{"compound": "tetragonal AlAuTa2", "space_group": "P4/mmm", "method": "DFT (LDA)", "electronic density of states near the Fermi level (within about 0.2 eV) [states/eV per atom]": 0.519, "Fermi-surface average of vF [10⁵ m/s]": 4.290}
{"compound": "MgZr4Cu", "space_group": "P4/mmm", "method": "BEEF-vdW", "electronic density of states near the Fermi level (within about 0.2 eV) [states/eV per atom]": 0.825}
{"compound": "Sc4AsSb3", "space_group": "Cmmm", "method": "mBEEF", "electronic density of states near the Fermi level (within about 0.2 eV) [states/eV per atom]": 0.143}
{"compound": "orthorhombic Sn2Cu2NiAg3", "space_group": "Amm2", "method": "DFT (LDA)", "electronic density of states near the Fermi level (within about 0.2 eV) [states/eV per atom]": 0.388}
{"compound": "tetragonal InIrCa2N", "space_group": "P4/mmm", "method": "DFT-PBEsol", "electronic density of states near the Fermi level (within about 0.2 eV) [states/eV per atom]": 0.489}
{"compound": "Mg2CuI6", "space_group": "C2/m", "method": "rVV10", "electronic density of states near the Fermi level (within about 0.2 eV) [states/eV per atom]": 0.693}
{"compound": "rhombohedral Mo4Se3", "space_group": "R-3m", "system": "on the lattice of Bi4Se3", "method": "EV93", "electronic density of states near the Fermi level (within about 0.2 eV) [states/eV per atom]": 0.420, "spin polarization near the Fermi level [%]": 53.95, "maximum site-projected spin moment [μ_B]": 2.778}
{"compound": "trigonal GeTe2", "space_group": "P-3m1", "method": "r2SCAN+rVV10", "electronic density of states near the Fermi level (within about 0.2 eV) [states/eV per atom]": 0.532}